Compound  System  Functional  Remark  Result
amorphous Ga-Zn mixed oxide with a molar Ga-to-Zn ratio of 1:2  O atom (bonded to 2 Ga and 2 Zn; 2.85 Å from the defect) at an O vacancy holding two H (charge +2; as one H on metal and a hydroxyl; the missing O was bonded to 2 Ga and 1 Zn; nearest metals Ga at 1.9 Å, Ga at 1.9 Å, Ga at 2.9 Å, Zn at 3.0 Å and Zn at 3.3 Å)  HSE06 on r2SCAN geometries  such values missed their lab check; a learned potential made the glass  quadrupole coupling C_Q of ¹⁷O -1.72 MHz
amorphous multicomponent oxide with In, Ga and Zn cations in a mole ratio of 3:2:1  O atom (bonded to 3 In and 1 Zn; 3.88 Å from the defect) at interstitial H (charge +1; as a hydroxyl; nearest metals Ga at 2.5 Å, In at 2.6 Å, Ga at 2.6 Å, In at 2.7 Å and In at 2.8 Å)  DFT (r2SCAN)  such values missed their lab check; a learned potential made the glass  quadrupole coupling C_Q of ¹⁷O 2.72 MHz; field-gradient asymmetry η 0.84
amorphous Ga-Zn oxide (Ga:Zn = 5:1)  O atom (bonded to 3 Ga; 2.80 Å from the defect) at an O vacancy with one H 2.9 Å away (charge -1; as H on metal; the missing O was bonded to 3 Ga; the metals nearest to the vacant site are Ga at 1.5 Å, Ga at 1.6 Å, Ga at 2.1 Å, Ga at 3.1 Å and Ga at 3.5 Å)  HSE06 on r2SCAN geometries  such values missed their lab check; a learned potential made the glass; metals trap two of the electrons  quadrupole coupling C_Q of ¹⁷O 6.23 MHz
amorphous multicomponent oxide with In, Ga and Zn cations in a mole ratio of 1:3:2  O atom (bonded to 1 In and 2 Ga; 3.06 Å from the defect) at an O vacancy holding two H (charge 0; as two H on metals; the missing O was bonded to 1 Ga and 3 Zn; nearest metals Zn at 1.7 Å, Zn at 2.0 Å, Ga at 2.3 Å, Zn at 2.9 Å and Ga at 3.2 Å)  LAK on r2SCAN geometries  such values missed their lab check; a learned potential made the glass  quadrupole coupling C_Q of ¹⁷O 3.68 MHz
amorphous In2O3  O atom (bonded to 4 In; 3.54 Å from the defect) at an O vacancy with one H 2.8 Å away (charge -1; as H on metal; the missing O was bonded to 4 In; the metals nearest to the vacant site are In at 1.8 Å, In at 2.1 Å, In at 2.1 Å, In at 2.6 Å and In at 3.7 Å)  LAK on r2SCAN geometries  such values missed their lab check; a learned potential made the glass; it may ionize in a larger cell; metals trap two of the electrons, and in HSE06 such forms are almost never as stable as charge +1  quadrupole coupling C_Q of ¹⁷O 2.10 MHz
amorphous In-Ga oxide (In:Ga = 1:2)  O atom (bonded to 1 In and 2 Ga; 3.60 Å from the defect) at interstitial H (charge +1; as a hydroxyl; nearest metals Ga at 2.4 Å, Ga at 2.5 Å, In at 2.5 Å, Ga at 2.6 Å and In at 2.8 Å)  HSE06 on r2SCAN geometries  such values missed their lab check; a learned potential made the glass  quadrupole coupling C_Q of ¹⁷O 5.37 MHz
amorphous In-Ga oxide (In:Ga = 3:1)  O atom (bonded to 3 In at 2.08 to 2.12 Å), defect-free, quenched sample 5  r2SCAN with semicore states  such values missed their lab check; a learned potential made the glass  quadrupole coupling C_Q of ¹⁷O 3.98 MHz
amorphous In-Ga oxide (In:Ga = 1:5)  O atom (bonded to 1 In and 3 Ga; to 1 In and 2 Ga without the defect; 3.77 Å from the defect) at an O vacancy with two H 4.0 and 5.8 Å away (charge +2; as one H on metal and a hydroxyl; the missing O was bonded to 3 Ga; the metals nearest to the vacant site are Ga at 2.1 Å, Ga at 2.2 Å, Ga at 2.6 Å, Ga at 2.8 Å and Ga at 3.0 Å)  LAK on r2SCAN geometries  such values missed their lab check; a learned potential made the glass; includes a lasting rearrangement of the glass; the sign means little, as η is near 1  quadrupole coupling C_Q of ¹⁷O -1.93 MHz